Formula & Space group & System & Method & Remark & Surface energy [J/m2] \\
\hline
Mg$_{2}$Ir$_{3}$Sb (10-10) surface & P-3m1 & film thickness 15.3 Å & DFT-r2SCAN & - & 1.57 \\
Ag4CuAl3 & P2/m & (110) surface, 4.9 Å film & MACE-MPA-0 (machine-learned potential) & doubtful: the cells may differ in a second way, such as a distortion that only some of them made, so their differences needn't come from the stated change & 0.61 \\
IrAl$_{3}$ (110) surface & Pnma & film thickness 7.8 Å & PET-OMAD-S (machine-learned potential) & - & 1.53 \\
HfS$_{2}$ (001) surface & Fd-3m & film thickness 7.7 Å & DFT-r2SCAN & - & 0.61 \\
Sr$_{2}$MnO$_{3}$F (100) surface & P4/nmm & film thickness 3.8 Å & DFT-HSE06 & not the ground state; doubtful: it includes the strain energy of another functional's geometry & 0.73 \\
TlCdInBr$_{6}$ (11-20) surface & P312 & film thickness 3.5 Å & DFT-HSE06 & - & 0.06 \\
Hf$_{2}$Pd$_{3}$Ag (110) surface & P4mm & film thickness 4.8 Å & DFT-HSE06 & doubtful: it includes the strain energy of another functional's geometry & 1.55 \\
RbHgF$_{2}$Br (010) surface & P2$_{1}$/m & film thickness 9.7 Å & SCAN+rVV10 & doubtful: it includes the strain energy of another functional's geometry & 0.23 \\
MoCo$_{3}$Ni$_{4}$ (100) surface & I4/mmm & film thickness 5.2 Å & DFT-PBEsol & - & 2.93 \\
Pt$_{3}$CuAl$_{6}$ (11-20) surface & P3m1 & film thickness 8.4 Å & r²SCAN+SOC & doubtful: it includes the strain energy of another functional's geometry & 1.49 \\
RbScTe$_{2}$ (11-20) surface & P6$_{3}$/mmc & film thickness 10.6 Å & DFT-PBEsol & - & 0.41 \\
CoAuCuSn$_{3}$ (10-10) surface & P-3m1 & film thickness 7.0 Å & DFT-r2SCAN & - & 0.96 \\